gas-phase reaction AuMe3(PF3) → AuMe3 + PF3 by a collision-limit estimate on PBE0-D3(BJ) (remark: not checked against measurements) -> upper-bound log10 k(p→∞) at 200 °C, with k in s⁻¹ 5.5, upper-bound log10 k(p→∞) at 300 °C, with k in s⁻¹ 7.7, upper-bound log10 k(p→∞) at 400 °C, with k in s⁻¹ 9.3
Si2H6/Cu(111) by rev-vdW-DF2 (remark: this method missed its lab check on binding energies; an adsorbate has partly split) -> ΔG_ads (harmonic approximation, 200 °C, 10 Pa) 0.23 eV, ΔG_ads (harmonic approximation, 300 °C, 10 Pa) 0.49 eV, ΔG_ads (harmonic approximation, 400 °C, 10 Pa) 0.74 eV
gaseous Ru(O)H, name: hydridooxoruthenium by CCSD(T)//ωB97X-D3(BJ) (remark: not checked against measurements) -> vertical ionization energy 8.99 eV, VEA 1.40 eV
gas-phase reaction ReO3Br → ReO3 + Br by a collision-limit estimate on r2SCAN-D4//PBE0-D3(BJ) (remark: not checked against measurements) -> upper-bound log10 k(p→∞) at 200 °C, with k in s⁻¹ -23.0, upper-bound log10 k(p→∞) at 300 °C, with k in s⁻¹ -16.1, upper-bound log10 k(p→∞) at 400 °C, with k in s⁻¹ -11.2
InGaZnO4 (amorphous), In atom (bonded to 5 O; 2.07 Å from the defect) at an O vacancy (charge +2; the missing O was bonded to 1 In and 2 Ga; nearest metals In at 2.1 Å, Ga at 2.6 Å, Ga at 2.7 Å, Ga at 2.8 Å and Zn at 3.0 Å) by HSE06 on r2SCAN geometries (remark: such values missed their lab check, which had only other elements; a learned potential made the glass; includes a lasting rearrangement of the glass) -> quadrupole coupling constant C_Q of ¹¹⁵In -186 MHz
EtSH adsorbed on Si(111), with one CH3 on each top Si atom, coverage 0.87 per nm², intact by r2SCAN+rVV10 -> shortest nonbonded H···H distance between adsorbate and surface 2.30 Å
adsorbed cyclo-CH(O)CHCHCHCHCH on the (110) surface of molybdenum by rev-vdW-DF2 (remark: this method missed its lab check) -> formation energy w.r.t. H2O(g) + CH4(g) + H2(g) 3.89 eV
elementary step NH3* + Cl* → NH2* + HCl* on Ni/Si-terminated NiSi(111) by r2SCAN+rVV10//rev-vdW-DF2 (remark: the same calculation in rev-vdW-DF2 missed its lab check) -> activation energy Ea (reference: reactants adsorbed separately) 1.63 eV
hydroxylated rutile SnO2(110), with 4.7 terminal OH and 4.7 bridging OH per nm², after replacing 7.0 OH per nm² by F, removal of one surface atom as SnF4(g), 1.29 nm² cell by r2SCAN+rVV10 (remark: not checked against measurements; an upper bound; sensitive to the slab's thickness) -> ΔE_rem (minimum over sites found, any ligands supplied by the surface) 7.64 eV
Cu substituting for Si at the tetragonal MoSi2(110)/Ti-terminated TiN(111) coincidence interface, one solute atom per 0.71 nm², matched at 4:9 surface cells, rotated by 0.1°, TiN strained by 0.9% and 0.6% by RPBE (remark: the same calculation in r2SCAN missed its lab check; an idealized interface, with no sites tried inside the TiN; the conductor would break within itself first) -> Rice-Wang change in work of separation per solute atom, solute on the MoSi2 fracture surface (negative if embrittling) -0.60 eV
alpha-quartz silica, complex of substitutional Zr on the Si site and substitutional F on the O site, charge +1, atom: F with 1 Si at 1.59 Å, part of the defect by r2SCAN ΔSCF (remark: such values missed their lab check, which had only other elements) -> F 1s binding energy minus that of fluorine substituting for oxygen in charge state +1 -3.25 eV, F 1s BE shift due to initial-state effects, relative to the F-on-O defect at q = +1 -3.47 eV, final-state component of the F 1s CLS (vs. F_O with q = +1) 0.22 eV
clean (10-10) surface of AlN, Si atom (bonded to H and 3 N) of intact adsorbed SiH(NMe2)3, coverage 1.08 per nm² by r2SCAN+rVV10 (remark: at best metastable, as a reacted form is lower) -> Si-H bond distance 1.46 Å, Si-N bond length (min) 1.71 Å, max. Si-N bond distance 1.80 Å, height above the topmost non-hydrogen atom of the adsorbate-free surface 2.6 Å
MgO (magnesium oxide) [Fm-3m], H interstitial, charge +1, C3v symmetry by HSE06 at r2SCAN's lattice -> H-O bond distance at the defect site 0.968 Å, H...O separation between the hydrogen of the defect and the closest acceptor it points towards 2.192 Å
Ti2InC MAX phase, (10-10) top surface, current in that plane and perpendicular to [-12-10], single crystal with fully diffuse surfaces by r2SCAN + a Boltzmann size-effect model (remark: not checked against measurements; its bulk resistivity comes from a calculation that missed its lab check) -> thin-film resistivity at 295 K and 5 nm thickness 93.3 μΩ·cm, thin-film resistivity at 295 K and 10 nm thickness 72.3 μΩ·cm, thin-film resistivity at 295 K and 20 nm thickness 59.0 μΩ·cm
zinc-blende BP [F-43m], O on P's site, charge +1 by hybrid DFT (HSE06) -> O–B distance to the 3 nearest B neighbors 1.65 Å, force constant k of the O–B stretch (3 nearest B atoms) 1.6 eV/Å², O–B distance (4th nearest B atom) 2.68 Å, bond-stretching force constant k between O and its 4th closest B atom -1.7 eV/Å²
In2O3 (amorphous), O atom (neighbours In at 2.07 Å (which has 5 O), In at 2.23 Å (5 O), In at 2.23 Å (5 O), In at 2.45 Å (6 O); 2.59 Å from the defect) at interstitial H (charge -1; as H on metal; nearest metals In at 1.8 Å, In at 1.9 Å, In at 2.8 Å, In at 2.9 Å and In at 3.5 Å) by LAK ΔSCF on r2SCAN geometries (remark: not checked against measurements; a learned potential made the glass; usually not the lowest form at this charge; without the cell's charged background, about 0.2 eV higher per unit of positive charge) -> O 1s BE shift vs. mean O BE of the defect-free film -0.39 eV
a-Al2O3-coated a-In3GaZn2O8, O atom (bonded to 3 Al at 1.74 to 1.79 Å; 2.3 Å from the defect's centre; 5.2 Å into the amorphous Al2O3 from the interface) at an O vacancy (charge 0; 4.2 Å into the amorphous Al2O3 from the interface) in a stack by hybrid DFT (HSE06) (remark: one small model of the interface) -> IAO atomic charge of oxygen in the electronic ground state -0.90 e
Ti2Rh6B [Fm-3m], r2SCAN structure by PBEsol + Boltzmann transport with a constant mean free path (remark: the same calculation in r2SCAN missed its lab check) -> single-band carrier concentration at 295 K from the absolute value of the mean RH 32.7 ×10²² cm⁻³, Hall mobility per nm of mean free path at 295 K 0.176 cm2/V·s
rhombohedral molybdenum disulfide, Ru interstitial by r2SCAN+rVV10 (remark: the spin is unsure; a lower state may be missing) -> number of unpaired electrons per defect of charge +2 0.0, number of unpaired electrons per defect of charge +1 1, number of unpaired electrons per defect of charge 0 2, number of unpaired electrons per defect of charge -1 1, number of unpaired electrons per defect of charge -2 0.0, Ru local moment for q = +1 (PAW sphere) 0.45 μB
breakdown of Ru(PF3)5* into Ru(PF3)4* and PF3* on an Ru(0001) surface carrying a preadsorbed O layer of 7.5 atoms per nm², 1.59 nm² cell by harmonic transition-state theory on rev-vdW-DF2 (remark: this method missed its lab check on clean surfaces' barriers) -> log10(k1/s⁻¹), forward step, T = 200 °C 2.1, log10(k1/s⁻¹), forward step, T = 300 °C 3.9, log10(k1/s⁻¹), forward step, T = 400 °C 5.2, base-10 logarithm of the reaction probability per incident gas molecule at 300 °C, if not blocked by the layer -8.7
amorphous In-Ga-Zn oxide (In:Ga:Zn = 1:1:4), Ga atom (bonded to 4 O; 3.64 Å from the defect) at an O vacancy holding two H (charge 0; as two H on metals; the missing O was bonded to 4 Zn; nearest metals Zn at 1.9 Å, Zn at 2.0 Å, Zn at 2.1 Å, Zn at 2.1 Å and Zn at 3.7 Å) by DFT (r2SCAN) (remark: such values missed their lab check; a learned potential made the glass; includes a lasting rearrangement of the glass) -> ⁷¹Ga quadrupole coupling constant (C_Q) 22.0 MHz, η (EFG) 0.34
Si-terminated TaSi2(10-12) with one Ta atom 0.8 Å below the surface replaced by Ge, Ge relaxes off the site by r2SCAN+rVV10 on rescaled rev-vdW-DF2 geometries (remark: the same calculation in rev-vdW-DF2 missed its lab check on pure metals; a host atom moved far off its site) -> formation energy of substitutional Ge on the Ta site (referenced to the elemental solids) 2.35 eV, energy of segregation from the corresponding site 4.2 Å deep to this site (negative if favorable) -2.45 eV
NH2N/W(110) by rev-vdW-DF2 -> shortest N–W bond length between adsorbate and surface 2.05 Å, internal N-N bond length of the adsorbate 1.43 Å, intra-adsorbate N–H bond length 1.03 Å
amorphous Al2O3 with 7.2 OH per nm², reaction O-H* + Hf(OiPr)4 → O-Hf(OiPr)3* + iPrOH (Hf(OiPr)4 = tetraisopropoxohafnium), 2.22 nm² cell by r2SCAN+rVV10 (remark: not checked against measurements; one patch of a glass that a learned potential made; the slab has a lower form) -> ΔE_rxn (separated reactants → adsorbed products) -2.92 eV, ΔEr for non-interacting reactants going to non-interacting products -2.13 eV, by-product desorption energy 0.79 eV
HCN* dissociation to CN* + H* at the (0001) surface of cobalt by optB88-vdW//rev-vdW-DF2 (remark: the same calculation in rev-vdW-DF2 missed its lab check) -> activation energy from the adsorbed reactant 0.94 eV, transition-state energy relative to the gas-phase reactant -0.81 eV
gas-phase dissociative electron attachment e⁻ + SnMe3(dmae) → SnMe3⁻ + dmae, dmae: 2-dimethylaminoethoxo by PBE0-D3(BJ)//ωB97X-D3(BJ) (remark: not checked against measurements) -> reaction threshold energy from thermochemistry at 0 K 1.86 eV
Si3N4 (silicon nitride), N primary knock-on atom (PKA), β-Si3N4 structure, on a threefold axis, bonded to 3 Si, 182-atom cell at 0 K, kicked about 3° off [11-20], 22° from pointing at a bonded neighbour, on a line that passes 0.2 Å from the N atom 4.8 Å ahead, one trajectory after a recoil of 32.6 eV by RPBE on r2SCAN geometries (remark: not checked against measurements) -> stored defect energy after relaxation 8.87 eV
perovskite SrTiO3 with 3 Ba for Sr in 4 formula units, lowest arrangement found, stress-free, space group Pm, pseudocubic axes a ≤ b ≤ c by PBEsol on r2SCAN+rVV10 geometries (remark: this method missed its lab check; a lower form of the perovskite cell exists) -> optical dielectric constant along the a axis 6.08, high-frequency dielectric constant along b 6.00, c-axis electronic dielectric constant 6.00
(0001)-cut slab of B4 (wurtzite, P63mc) GaN with 2 cationic layers and vacuum on both sides, 2×2 cell, with 3 × (F⁻ added on the positive face and H⁺ added on the negative face) per 35 Å² cell by LDA on r2SCAN+rVV10 geometries (remark: not checked against measurements; rough, as the bare film leaves this phase) -> E_ads per charge pair put on the faces of the bare film by taking up HF (negative if favourable) -1.888 eV
rearranged form of bare C54-TiSi2(001), after adsorbing 23.0 H per nm², 1.57 nm² cell by r2SCAN+rVV10 (remark: a rebuilt layer, which a real surface needn't reach) -> N_broken (back bonds, per cell) 24
wurtzite Al0.67Sc0.33N with Zn on 4.17% of the cation sites and O on 4.17% of the anion sites, stress-free, one quasi-random Al30Sc16Zn2N46O2 cell by DFT-PBEsol (remark: not checked against measurements) -> a-axis length 3.283 Å, unit-cell edge c 4.934 Å
gaseous TeH(SH)⁺, doublet, cation of: hydrido(sulfanyl)tellurium by ωB97X-D3(BJ) -> centre-to-ligand Te–H distance 1.655 Å, distance between the tellurium and sulfur atoms 2.302 Å, angle between the Te–H and Te–S bonds 91 deg